Calculated properties

DFT-LDA gives tetragonal Pt5PbGe [P4/mmm, #123] an elastic constant C33 of 300.6 GPa, an elastic constant C44 of 67.23 GPa, a Poisson's ratio (Hill average) of 0.364, a longitudinal speed of sound in a polycrystal of 4.144 km/s, a transverse speed of sound in a polycrystal of 1.919 km/s and an elastic Debye temperature of 253.2 K.
r2SCAN+rVV10 predicts that trigonal ordered HfTa0.5Nb0.5S4 [P3m1, #156] has an elastic constant C33 of 42.28 GPa, an elastic constant C44 of 12.99 GPa and a Poisson's ratio (Hill average) of 0.216.
HSE06 hybrid DFT predicts that hexagonal RbBeP [P6_3/mmc, #194] has an elastic constant C33 of 87.00 GPa, an elastic constant C44 of 21.06 GPa, a Poisson's ratio (Hill average) of 0.198, a longitudinal speed of sound in a polycrystal of 5.478 km/s, a transverse speed of sound in a polycrystal of 3.363 km/s and an elastic Debye temperature of 392.4 K.
DFT (PBEsol) predicts that rhombohedral TlGaF6 [R-3, #148] has an elastic constant C33 of 75.86 GPa, an elastic constant C44 of 42.35 GPa, a Poisson's ratio (Hill average) of 0.176, a longitudinal speed of sound in a polycrystal of 3.181 km/s, a transverse speed of sound in a polycrystal of 1.995 km/s and an elastic Debye temperature of 274.5 K.